Simulation summary

CCSD(T)//PBE0-D3(BJ) predicts that the gas-phase reaction Hf(OMe)4 + HF → HfF(OMe)3 + MeOH (remark: not checked against measurements; the reactants first form a complex; the barrier from the reactants' complex may be much higher) has an activation enthalpy at 298 K (one step, from separated reactants) of -38.8 kJ/mol.
DFT-LDA predicts that a 5-layer stack of WSe2 in AbA CaC BcB CaC AcA stacking (sites labeled bottom to top, uppercase for anions and lowercase for cations) (remark: not checked against measurements) has a spacing between the facing atomic planes of layers 1 and 2 (from the bottom) of 3.080 Å, a spacing between the facing atomic planes of layers 2 and 3 (from the bottom) of 3.089 Å, a spacing between the facing atomic planes of layers 3 and 4 (from the bottom) of 3.090 Å and a spacing between the facing atomic planes of layers 4 and 5 (from the bottom) of 3.064 Å.
LAK on r2SCAN geometries gives an O atom (bonded to 1 In and 2 Ga; 2.92 Å from the defect) at an O vacancy holding two H (charge +2; as one H on metal and a hydroxyl; the missing O was bonded to 1 In, 1 Ga and 1 Zn; nearest metals In at 2.0 Å, Ga at 2.0 Å, Zn at 2.5 Å, Zn at 2.9 Å and Ga at 2.9 Å) in amorphous InGaZnO4 (cooled at 3 K/ps) (remark: such values missed their lab check; a learned potential made the glass) a quadrupole coupling C_Q of ¹⁷O of 4.68 MHz.
GGA-PBEsol gives a 4-atom In cluster on Ru(0001), with a full layer of H in fcc hollows (prior to any reaction with the substrate) (remark: the same calculation in r2SCAN+rVV10 missed its lab check) an energy of the heaped or upright form less the flat-lying form of 0.25 eV.
r²SCAN gives the N_O-V_O complex in C-type Y2O3 (q = -1) (remark: such values missed their lab check) an initial-state O 1s binding-energy shift from the perfect crystal (one atom 3.9 Å from the defect's centre, the lower in value of 2 sorts there) of -0.34 eV, an initial-state O 1s binding-energy shift from the perfect crystal (one atom 3.9 Å from the defect's centre, the higher in value of 2 sorts there) of -0.22 eV, an initial-state O 1s binding-energy shift from the perfect crystal (one atom 4.4 Å from the defect's centre, the lower in value of 2 sorts there) of -0.32 eV and an initial-state O 1s binding-energy shift from the perfect crystal (one atom 4.4 Å from the defect's centre, the higher in value of 2 sorts there) of -0.24 eV.
transition-state theory on HSE06-D3(BJ)//r2SCAN+rVV10 predicts that MoF6 adsorbed on a full inhibitor layer of trimethoxy(propyl)silane (bound by Si(nPr)(OMe)3 + H* → SiC5H13O2* + CH4O; 2.8 per nm²), less one molecule per cell, on a-SiO2 (4.1 OH/nm²) (1.45 nm² of surface per supercell) (remark: not checked against measurements; one patch of a glass that a learned potential made; the slab has a lower form; with estimated vibrations) has a Arrhenius activation energy of molecular desorption (400 °C) of 0.39 eV, a log10 of the rate constant of molecular desorption in s⁻¹ (250 °C) of 11.5, a log10 of the rate constant of molecular desorption in s⁻¹ (400 °C) of 12.4 and a log10 of the rate constant of molecular desorption in s⁻¹ (550 °C) of 12.9.
HSE06 on r2SCAN geometries predicts that an O atom (bonded to 2 In and 1 Ga at 1.84 to 2.15 Å) in amorphous In-Ga-Zn oxide (In:Ga:Zn = 2:2:1) (defect-free, quenched sample 4) (remark: such values missed their lab check; a learned potential made the glass) has a quadrupole coupling C_Q of ¹⁷O of 5.02 MHz.
HSE predicts that N_O near the a-Al2O3/bixbyite In2O3(001) interface (in the bixbyite In2O3 region, d = 7.2 Å from interface 1) (remark: one site in one model; this method missed its lab check) has a transition level above valence band of bixbyite In2O3 (+2/0) of 1.59 eV and a transition level above valence band of bixbyite In2O3 (0/-1) of 1.88 eV.
LAK on r2SCAN geometries predicts that an O atom (bonded to 4 Zn; 2.88 Å from the defect) at interstitial H (charge +1; as a hydroxyl; nearest metals Zn at 2.3 Å, Zn at 2.4 Å, Zn at 2.5 Å, Zn at 2.7 Å and Zn at 2.7 Å) in amorphous oxide of Ga and Zn in the atomic ratio 1:5 (remark: such values missed their lab check; a learned potential made the glass; includes a lasting rearrangement of the glass) has a quadrupole coupling C_Q of ¹⁷O of 1.61 MHz.
DFT-LDA predicts that antipolar orthorhombic (Pbca) Hf0.5Zr0.5O2 with V on 6.25% of the cation sites and N on 3.12% of the anion sites (stress-free, one quasi-random Hf15Zr15V2O62N2 cell) (remark: not checked against measurements) has a shortest edge of the pseudocubic cell of 4.948 Å, a middle edge of the pseudocubic cell of 5.002 Å and a longest edge of the pseudocubic cell of 5.176 Å.
r2SCAN+rVV10 predicts that a free-standing (101) film of 7 cation layers cut from non-polar orthorhombic (Pbcn) HfO2 (indexed on a 4.9 × 5.7 × 5.2 Å cell, bare) (remark: not checked against measurements) has a mean cation Bader charge in cation layer 7 (counted from the face with the higher vacuum level) of 2.59 e.
HSE06+rVV10 on r2SCAN+rVV10 geometries predicts that single manganese adatom on suspended monolayer GaSe without defects (remark: the same calculation in r2SCAN+rVV10 missed its lab check) has a binding energy (at its deepest site, against the free atom, positive if bound) of 0.53 eV and an energy relative to the free atom (at the transition state for passing through) of 0.53 eV.
harmonic transition-state theory on RPBE//rev-vdW-DF2 predicts that the reaction BHN(C(CH3)(NCH3))(CH3)* → BN(C(CH3)(NCH3))(CH3)* + H* on Rh(111) has a log10 of the forward rate constant in s⁻¹ (200 °C) of 13.0, a log10 of the forward rate constant in s⁻¹ (300 °C) of 13.1, a log10 of the forward rate constant in s⁻¹ (400 °C) of 13.1 and a log10 of the backward rate constant in s⁻¹ (300 °C, per site at unit coverages) of 3.3.
rev-vdW-DF2//r2SCAN+rVV10 predicts that HfI4 adsorbed on a full inhibitor layer of ethanol (bound by EtOH → C2H5O* + ½ H2; 4.7 per nm²) on clean Cu(111) (1.48 nm² of surface per supercell) (remark: not checked against measurements) has a molecular adsorption energy (negative if bound) of -0.42 eV.
r2SCAN+rVV10 gives a free-standing (100) film of 6 cation layers cut from body-centred tetragonal (P42/mnm) GaN (indexed with a = 5.5 Å, b = 5.5 Å, c = 3.2 Å, (2×1) slab, each surface with 2 adsorbed H2O per 35 Å²) (remark: not checked against measurements) an energy relative to the bulk wurtzite (P63mc) phase and free H2O at 0 K of 48.4 meV per cation and an energy of the crystal that it was cut from relative to the bulk wurtzite (P63mc) phase of 125.9 meV per cation.
scalar-relativistic MP2 gives a two-atom system of uncharged Ca and Rh in free space (lowest state found, head-on (180° c.m. scattering), c.m. energies) (remark: not checked against measurements; far from CCSD(T), as second order isn't enough) a distance of closest approach (at 3 eV) of 1.549 Å and a distance of closest approach (at 10 eV) of 1.423 Å.